Ni3S4 in Fd-3m, -2.4% biaxial strain in the (001) plane, other dimensions held
functional: DFT-PBEsol
density of states within about 0.4 eV of the Fermi level: 0.550 states/eV per atom
energy relative to the unstrained cell: 17.30 meV/atom
mean in-plane stress, positive in tension: -8.209 GPa